Calculated properties

r2SCAN predicts that GdSbO3 (space group Pnma) has a magnetic moment per atom of 0.00 μB/atom.
r²SCAN+U predicts that Cu3MgCo8O16 (copper magnesium cobalt oxide) (space group C222) has a stabilisation energy of spiral magnetic order with respect to the lowest-energy collinear order of 1.5 meV per magnetic atom, a turn angle per unit length of the magnetic spiral of 324 ° per nm, a spin-spiral period length 2π/q of 11 Å and a deviation from collinearity of the nearest mutually rotated spins in the spin spiral of 62 °.
r2SCAN gives NiFeSe4 (nickel iron selenide) (space group P2/m) a V/N of 17.6 Å^3/atom.
r2SCAN gives BeMoN2 (beryllium molybdenum nitride) (space group R3m) a shear modulus G of 187 GPa and an E-modulus of 462 GPa.